| compound | symmetry | case | functional | strain normal to the (0001) plane [%] |
|---|---|---|---|---|
| ordered Cd0.5Zn0.5S | #156 | +2% (0001) biaxial strain | r²SCAN | -1.489 |
| Re4S4Te3Se | #160 | +1% (0001) biaxial strain | r²SCAN | -0.575 |
| ordered In0.5Al0.5Sb | #156 | -1.5% (0001) biaxial strain | r²SCAN | 0.718 |
| NaCaLaF6 | #143 | -3% (0001) biaxial strain | r²SCAN | 2.570 |